Calculated properties

rhombohedral Cu2 Ru1 Sc4 Zn1 (space group R-3m, No. 166) / WC / electronic DOS in a window of about ±0.2 eV centered on the Fermi energy 0.703 states/eV per atom
Mg2Ge3 (space group C2/m) / DFT (PBEsol) (remark: doubtful) / electronic DOS in a window of about ±0.2 eV centered on the Fermi energy 0.360 states/eV per atom
orthorhombic Pd1 Pt1 (space group Pmmn, No. 59) / SCAN+rVV10 / electronic DOS in a window of about ±0.2 eV centered on the Fermi energy 1.728 states/eV per atom / ⟨vF⟩ 2.914 10⁵ m/s
Sc5In4Ga (space group P4/mmm) / DFT (PBEsol) / electronic DOS in a window of about ±0.2 eV centered on the Fermi energy 0.950 states/eV per atom
orthorhombic Cd1 Ga3 (space group Cmmm, No. 65), under uniaxial strain of +2% in the [010] direction / DFT (r2SCAN) / electronic DOS in a window of about ±0.2 eV centered on the Fermi energy 0.336 states/eV per atom / ⟨vF⟩ 12.38 10⁵ m/s / axial stress under uniaxial loading (tensile positive) 0.328 GPa
orthorhombic Pt1 Ru1 Ta2 (space group Cmmm, No. 65), under uniaxial strain of +0.8% in the [001] direction / DFT (r2SCAN) / electronic DOS in a window of about ±0.2 eV centered on the Fermi energy 0.503 states/eV per atom / ΔE vs. the undeformed cell 0.620 meV atom⁻¹ / axial stress under uniaxial loading (tensile positive) 1.591 GPa
tetragonal Ag1 Cr1 Zr2 (space group P4/mmm, No. 123) / vdW-DF3-opt2 / electronic DOS in a window of about ±0.2 eV centered on the Fermi energy 1.049 states/eV per atom / ⟨vF⟩ 2.964 10⁵ m/s
Ta2N (space group P-31m), +1.2% uniaxial strain along [1-100] / rev-vdW-DF2 / electronic DOS in a window of about ±0.2 eV centered on the Fermi energy 0.356 states/eV per atom
gamma-MoC (space group P-6m2), +1.5% biaxial strain in the (0001) plane / mBEEF / electronic DOS in a window of about ±0.2 eV centered on the Fermi energy 0.207 states/eV per atom / ⟨vF⟩ 5.797 10⁵ m/s / ΔE vs. the undeformed cell 10.72 meV atom⁻¹ / mean in-plane stress σ∥ (positive = tensile) 11.16 GPa
monoclinic Cd1 Se2 Te3 Zn4 (space group C2/m, No. 12), under 1.5 GPa / DFT (r2SCAN) / electronic DOS in a window of about ±0.2 eV centered on the Fermi energy 0.211 states/eV per atom
tetragonal Fe3 Ga1 Tl2 (space group P4/mmm, No. 123) / hybrid DFT (HSE06) (remark: doubtful) / electronic DOS in a window of about ±0.2 eV centered on the Fermi energy 0.378 states/eV per atom / DOS spin polarization near EF -37.29 %
rhombohedral Cr1 Mo1 N4 Ti2 (space group R3m, No. 160), using the CrTi2ZrN4 cell parameters / OFR2 / electronic DOS in a window of about ±0.2 eV centered on the Fermi energy 0.474 states/eV per atom / DOS spin polarization near EF 3.69 % / largest on-site spin moment 2.347 μB
monoclinic NbTe2, under uniaxial strain of +0.75% in the [010] direction / DFT (LDA) / electronic DOS in a window of about ±0.2 eV centered on the Fermi energy 0.414 states/eV per atom / ΔE vs. the undeformed cell 0.406 meV atom⁻¹ / axial stress under uniaxial loading (tensile positive) 0.732 GPa
Mg5Ag3 (space group Cmmm) / LAK / electronic DOS in a window of about ±0.2 eV centered on the Fermi energy 0.260 states/eV per atom
hexagonal B2 Co3 Ti1 (space group P6/mmm, No. 191) / vdW-DF2 / electronic DOS in a window of about ±0.2 eV centered on the Fermi energy 0.608 states/eV per atom / largest on-site spin moment 0.000 μB
tetragonal Nb7 Ni1 (space group I4/mmm, No. 139) / DFT (r2SCAN) / electronic DOS in a window of about ±0.2 eV centered on the Fermi energy 0.828 states/eV per atom
tetragonal Ba1 La1 O6 Ru2 (space group P4/mmm, No. 123), using the BaLaFe2O6 cell parameters / DFT (r2SCAN) (remark: doubtful: the cells may be in different spin or electronic states, so their differences needn't come from the stated change) / electronic DOS in a window of about ±0.2 eV centered on the Fermi energy 0.776 states/eV per atom
Tl2AsBi (space group I-42d), on the lattice of In2AsBi / WC / electronic DOS in a window of about ±0.2 eV centered on the Fermi energy 0.139 states/eV per atom
cubic Fe2 Mn1 Pd1 (space group Fm-3m, No. 225), under 5 GPa / MS-PBEl / electronic DOS in a window of about ±0.2 eV centered on the Fermi energy 0.845 states/eV per atom / ⟨vF⟩ 3.044 10⁵ m/s / DOS spin polarization near EF -63.85 % / largest on-site spin moment 3.123 μB
tetragonal Ba1 Pd2 Sb2 (space group I4/mmm, No. 139), under uniaxial strain of +1.2% in the [100] direction / HSEsol / electronic DOS in a window of about ±0.2 eV centered on the Fermi energy 0.361 states/eV per atom
monoclinic Cr1 Sc1 W4 (space group Cm, No. 8) / DFT (LDA) / electronic DOS in a window of about ±0.2 eV centered on the Fermi energy 0.729 states/eV per atom
orthorhombic Au1 Ga1 Sc1 (space group Imm2, No. 44) / DFT (PBEsol) / electronic DOS in a window of about ±0.2 eV centered on the Fermi energy 0.441 states/eV per atom / ΔE (vs. P-6m2 phase) -9.39 meV atom⁻¹
AuCu3-type UAl3, under uniaxial strain of +1.5% in the [001] direction / DFT (LDA) (remark: not the ground state) / electronic DOS in a window of about ±0.2 eV centered on the Fermi energy 1.590 states/eV per atom / DOS spin polarization near EF 37.76 % / largest on-site spin moment 1.652 μB
tetragonal Fe2 Se2 Tl1 (space group I4/mmm, No. 139) / DFT (PBEsol) / electronic DOS in a window of about ±0.2 eV centered on the Fermi energy 0.549 states/eV per atom / DOS spin polarization near EF 15.69 % / largest on-site spin moment 2.584 μB / element-resolved orbital moment for the most magnetic element 0.080 μB
Gd3Ag3Si2Ge (space group P-62m) / hybrid DFT (HSE06) / electronic DOS in a window of about ±0.2 eV centered on the Fermi energy 0.109 states/eV per atom / DOS spin polarization near EF 5.14 % / largest on-site spin moment 7.061 μB
cubic Ag1 Ti1 (space group Pm-3m, No. 221), using the TiCo cell parameters / DFT (r2SCAN) / electronic DOS in a window of about ±0.2 eV centered on the Fermi energy 1.508 states/eV per atom / ⟨vF⟩ 2.959 10⁵ m/s / single-crystal elastic constant C11 298.2 GPa / single-crystal elastic constant C12 375.3 GPa / single-crystal elastic constant C44 102.7 GPa
orthorhombic Nb2 Ta1 (space group Cmmm, No. 65) / SCAN / electronic DOS in a window of about ±0.2 eV centered on the Fermi energy 1.431 states/eV per atom
tetragonal Au1 Li1 Ti1 (space group I4mm, No. 107), using the TiPdAu cell parameters / mTASK / electronic DOS in a window of about ±0.2 eV centered on the Fermi energy 0.496 states/eV per atom / ⟨vF⟩ 3.794 10⁵ m/s / DOS spin polarization near EF 27.19 % / largest on-site spin moment 1.069 μB
hexagonal Pd2Si, (10-10) in-plane biaxial strain of +2% / r2SCAN+rVV10 / electronic DOS in a window of about ±0.2 eV centered on the Fermi energy 0.207 states/eV per atom / ΔE vs. the undeformed cell 4.867 meV atom⁻¹ / mean in-plane stress σ∥ (positive = tensile) 2.705 GPa
tetragonal Al2 Fe2 Ni1 Rh1 Ti2 (space group P-4m2, No. 115) / hybrid DFT (HSE06) (remark: doubtful) / electronic DOS in a window of about ±0.2 eV centered on the Fermi energy 0.349 states/eV per atom
Rh2Co3 (space group Fmmm) / DFT (r2SCAN) / electronic DOS in a window of about ±0.2 eV centered on the Fermi energy 1.110 states/eV per atom / DOS spin polarization near EF -51.57 % / largest on-site spin moment 2.064 μB
tetragonal Fe4 Ga3 Ge1 (space group P4/mmm, No. 123) / hybrid DFT (HSE06) (remark: doubtful: it relaxed to a cell whose proportions differ from the given one's by over 8%) / electronic DOS in a window of about ±0.2 eV centered on the Fermi energy 0.227 states/eV per atom / DOS spin polarization near EF 11.78 % / largest on-site spin moment 3.056 μB